Computed values

## ORb2Se2Zn2 (C2/m, #12)
MACE-MPA-0 (machine-learned potential) results
Debye temperature Θ_D from the average sound velocity: 208.1 K

## Al2O3S3Si2 (P1, #1)
AM05 results
remark: doubtful: it includes the strain energy of another functional's geometry
ΔE_mix vs. P-31m AlSiO3 and P-31m AlSiS3: 101.4 meV per atom

## IrTaV2 (P42/mmc, #131)
PET-MAD-S 1.6 (machine-learned potential) results
bulk elastic modulus: 222 GPa

## Ca2MgO3 (P-3m1, #164)
GW (G0W0 from r2SCAN) results
theoretical minimum direct band gap: 6.630 eV